{"compound": "Nb6Hg2Ga2C3", "space_group": "P-3m1, no. 164", "method": "r²SCAN+rVV10", "average surface energy γ_avg of the Wulff particle [J/m2]": 1.55, "relative area of the most exposed facet family in the Wulff construction [%]": 49, "flatness of the minimum-surface-energy crystal shape": 1.9, "Wulff shape elongation": 1, "degree of sphericity of the equilibrium crystal habit": 0.81, "formation energy of a 5-nanometer particle [eV atom⁻¹]": -0.299}